First-principles data

Compound	Symmetry	Case	Theory	Remark	Result
SbTeSe3	P21/m	-	LDA	-	electronic DOS in a window of about ±0.2 eV centered on the Fermi energy 0.425 states/eV per atom
TiZrTaSe6	P3m1	+3% biaxial strain in the (0001) plane	rVV10	-	electronic DOS in a window of about ±0.2 eV centered on the Fermi energy 0.472 states/eV per atom; strain energy Es 15.57 meV/atom; half-trace of the in-plane stress tensor (compression negative) 3.342 GPa
Y2Pt4ZnGa3	P-4m2, no. 115	-2.4% axial strain in the [110] direction	r²SCAN	-	electronic DOS in a window of about ±0.2 eV centered on the Fermi energy 0.397 states/eV per atom; strain energy Es 4.809 meV/atom; uniaxial tensile stress (negative in compression) -3.591 GPa
V2Au	C2/m	+0.5% biaxial strain in the (100) plane	HSE	-	electronic DOS in a window of about ±0.2 eV centered on the Fermi energy 0.622 states/eV per atom; strain energy Es 0.594 meV/atom; half-trace of the in-plane stress tensor (compression negative) 1.337 GPa
Pb3CGe2	Imm2, no. 44	6 GPa	MS2	-	electronic DOS in a window of about ±0.2 eV centered on the Fermi energy 0.143 states/eV per atom
B27-TiB	-	+1.5% axial strain in the [100] direction	GGA-PBEsol	-	electronic DOS in a window of about ±0.2 eV centered on the Fermi energy 0.497 states/eV per atom; strain energy Es 2.787 meV/atom; uniaxial tensile stress (negative in compression) 5.780 GPa
V3Pd2Pt	P4/mmm, no. 123	-	HSE	-	electronic DOS in a window of about ±0.2 eV centered on the Fermi energy 0.525 states/eV per atom
Cu2Se3	Cmcm, no. 63	(010)-plane biaxial strain: +2.4%, cell clamped out of plane	r²SCAN+rVV10	-	electronic DOS in a window of about ±0.2 eV centered on the Fermi energy 0.507 states/eV per atom; strain energy Es 6.586 meV/atom; half-trace of the in-plane stress tensor (compression negative) 2.038 GPa
MoRuCo	P6_3/mmc, no. 194	with the lattice vectors of TaRuCo	r²SCAN-L	doubtful: the average over energy may be far from the value at the Fermi level itself, and can even change the other way	electronic DOS in a window of about ±0.2 eV centered on the Fermi energy 0.724 states/eV per atom
Zr3AlSe	Cmcm, no. 63	with the lattice vectors of Zr3AlS	HSE	-	electronic DOS in a window of about ±0.2 eV centered on the Fermi energy 0.511 states/eV per atom
LaFe2Ge	P6_3/mmc, no. 194	-	PBEsol+SOC	-	electronic DOS in a window of about ±0.2 eV centered on the Fermi energy 0.660 states/eV per atom; largest on-site spin moment 1.391 μB; largest orbital moment magnitude on any atom 0.024 μB
ScNbRuIn	P4mm	-	LAK	-	electronic DOS in a window of about ±0.2 eV centered on the Fermi energy 0.723 states/eV per atom; Fermi-surface average of vF 2.576 10⁵ m/s
HfTiAg3	P4mm, no. 99	-	GGA-PBEsol	-	electronic DOS in a window of about ±0.2 eV centered on the Fermi energy 0.499 states/eV per atom; DOS spin polarization near EF 4.45 %; largest on-site spin moment 0.452 μB
Mo3Al4	I4/mmm, no. 139	-	r²SCAN	-	electronic DOS in a window of about ±0.2 eV centered on the Fermi energy 0.636 states/eV per atom
Ti3Cu7	C2/m, no. 12	-	GGA-PBEsol	-	electronic DOS in a window of about ±0.2 eV centered on the Fermi energy 0.981 states/eV per atom
ZnSb2	P-3m1, no. 164	-	GGA-PBEsol	-	electronic DOS in a window of about ±0.2 eV centered on the Fermi energy 0.423 states/eV per atom; Fermi-surface average of vF 8.794 10⁵ m/s